surface reaction CCHCHC_ads → CCHCC_ads + H_ads on single-crystal W(110); harmonic transition-state theory on r²SCAN+rVV10//rev-vdW-DF2 (remark: the same calculation in rev-vdW-DF2 missed its lab check on barriers); log10 of the forward rate constant in s⁻¹ at 200 °C: 3.1; log10 of the forward rate constant in s⁻¹ at 300 °C: 4.8; log10 of the forward rate constant in s⁻¹ at 400 °C: 6.0; log10 of the reverse reaction rate per site in s⁻¹ at unit coverages and 300 °C: 2.8
N2H4* → 2 NH2* on O-precovered Mo(110) (8.0 O/nm²), 1.12 nm² of surface per periodic cell; rev-vdW-DF2 (remark: not checked against measurements); energy of reaction with all species adsorbed separately: -2.21 eV
gaseous HfCpF2, name: (cyclopentadienyl)difluorohafnium; ωB97M-V without VV10//ωB97X-D3(BJ); permanent dipole moment (PDM): 2.98 D
AlAs in F-43m, coherent twin boundary on (111), a rotation twin, under 2% compressive biaxial strain in the plane, repeated every 36 Å; HSE06 on r²SCAN geometries (remark: not checked against measurements); theoretical bandgap of the fault-free crystal: 1.916 eV
amorphous InGaZnO4 quenched at 3 K/ps, In atom (bonded to 4 O; to 5 O without the defect; 3.85 Å from the defect) at an O vacancy (charge +2; the missing O was bonded to 1 In, 1 Ga and 2 Zn; nearest metals Zn at 2.2 Å, In at 2.5 Å, Ga at 2.7 Å, Zn at 3.0 Å and In at 3.5 Å); r²SCAN (remark: such values missed their lab check, which had only other elements; a learned potential made the glass; includes a lasting rearrangement of the glass); indium-115 quadrupolar coupling C_Q: 226 MHz; EFG tensor asymmetry: 0.31
gaseous iPrNH2, name: isopropylamine; PBE0-D3(BJ)//ωB97X-D3(BJ); vertical ionization potential: 9.22 eV; adiabatic ionization energy (AIE): 8.46 eV
gas-phase dissociative electron attachment e⁻ + GeMe(OMe)3 → GeMe(OMe)2 + OCH3⁻; B2GP-PLYP-D3(BJ)//ωB97X-D3(BJ) (remark: not checked against measurements); thermochemical reaction threshold ΔE(0 K): 2.51 eV
CH3C(CH2)NC(CH3)NCCH3_ad → CH3CNC(CH3)NC(CH2)CH2_ad + H_ad on δ-Ni2Si (100) (Ni-terminated, axes b < a < c); harmonic transition-state theory on rev-vdW-DF2 (remark: this method missed its lab check on barriers); log10 of the forward rate constant in s⁻¹ at 200 °C: 4.9; log10 of the forward rate constant in s⁻¹ at 300 °C: 6.3; log10 of the forward rate constant in s⁻¹ at 400 °C: 7.3; log10 of the reverse reaction rate per site in s⁻¹ at unit coverages and 300 °C: 8.1
non-crystalline AlN, one Kr atom, in a ring of 6 Al and 6 N atoms at the bottleneck of a single cell, with a closest contact of 2.47 Å (Kr–Al), centered 1.61 Å from the nearest atom in the unperturbed amorphous structure; PBE0-D3(BJ) on r²SCAN+rVV10 geometries (remark: not checked against measurements; a learned potential made the glass; bonds of the glass change; a lower path may be missing); activation energy of permeability (peak of the lowest-barrier path across the glass, gas-phase reference): 8.67 eV; bottleneck energy of the easiest diffusion path through the glass, relative to the most stable site: 5.84 eV
interstitial O in amorphous Ga-Zn oxide (Ga:Zn = 1:5), at a site where it rests at charge 0 as a peroxide ion, with O bonded to Zn at 1.93 Å, Zn at 1.95 Å, and O bonded to Zn at 1.95 Å, Ga at 1.98 Å, Fermi level at the conduction band minimum, against ½O2; r²SCAN (remark: a learned potential made the glass; not checked against measurements, and a related check on crystals missed; one site in one model); E_f (q = 0): 0.70 eV; E_f (q = -2): -0.92 eV
indium mononitride, P_N defect, uncharged defects, concentration 1×10^20 cm^-3; HSE06 (partly with r²SCAN force constants) + T-matrix and Boltzmann transport (remark: the same calculation in r2SCAN missed its lab check); mean phonon scattering rate at 0.5 THz due solely to defect-induced IFC changes: 0.0080 ns⁻¹; mean phonon scattering rate at 1 THz due solely to defect-induced IFC changes: 0.18 ns⁻¹; mean phonon scattering rate at 1.5 THz due solely to defect-induced IFC changes: 1.6 ns⁻¹; mean phonon scattering rate at 2 THz due solely to defect-induced IFC changes: 14 ns⁻¹; mean phonon scattering rate at 3 THz due solely to defect-induced IFC changes: 46 ns⁻¹; mean phonon scattering rate at 4 THz due solely to defect-induced IFC changes: 35 ns⁻¹
clean NiSi(010) surface (indexed in Pnma with b as the shortest axis), F atom (in C4F5; bonded to C; F-C 1.40 Å) of reacted hexafluorobutadiene (split into C4F5 (on Ni and Si) and F (on Si)), adsorbed at a surface density of 0.89 × 10¹⁴ per cm²; r²SCAN on r²SCAN+rVV10 geometries (remark: the thin slab distorts; the surface is metastable, as it has a lower form; other products may be lower); Bader atomic charge q(F) in the electronic ground state: -0.65 e; Bader charge on F in the core-hole state, including the charge of the hole: 0.04 e; number of electrons gained by the adsorbate on core-hole formation from Bader analysis, which overestimates the charge transfer: 0.59